Computed values

Formula & Symmetry & Functional & Perceptual lightness L* & a* coordinate in CIELAB color space & b* & CIELAB chroma \\
\hline
MgPdPtZn & I-4m2 & r2SCAN & 82 & 1 & 6 & 6 \\
intermetallic Rh2GaAl & P4/mmm, No. 123 & r2SCAN & 71 & 3 & -2 & 4 \\
La2Rh4Ge3Si & P-4m2, No. 115 & r2SCAN & 73 & 3 & 1 & 3 \\
intermetallic Zr2Au3Zn3 & R3m, No. 160 & r2SCAN & 75 & 1 & 1 & 1 \\
Hf2Al3C4 (hafnium aluminum carbide) & P63/mmc, No. 194 & r2SCAN & 65 & 1 & -2 & 2 \\
intermetallic Ca2YMg9 & R-3m, No. 166 & r2SCAN & 85 & -1 & -2 & 2 \\
Hf4Ir7Ge6 (hafnium iridium germanide) & Im-3m, No. 229 & r2SCAN & 76 & -2 & -4 & 5 \\
CoNi2Cu & P4/mmm & r2SCAN & 85 & 1 & 6 & 6 \\
Sc3ZrSn2C2 & P3m1 & r2SCAN & 78 & -1 & 7 & 7 \\
Hf4InGeC2 & P-6m2, No. 187 & r2SCAN & 76 & 1 & 4 & 5 \\
LiAg2Ge & Fm-3m & r2SCAN & 64 & 10 & -11 & 15 \\
La3GaBr3 & Pm-3m & r2SCAN+rVV10 & 65 & 3 & 4 & 5 \\